DFT results

[r2SCAN+rVV10] Ni3PtSe8 (space group R-3m): plasma frequency = 2.54 eV, rms Fermi velocity = 4.16 ×10⁵ m/s, resistivity times mean free path = 32.4 ×10⁻¹⁶ Ω m², lowest plasma frequency = 2.52 eV, highest plasma frequency = 2.60 eV, resistivity times mean free path along best axis = 29.8 ×10⁻¹⁶ Ω m²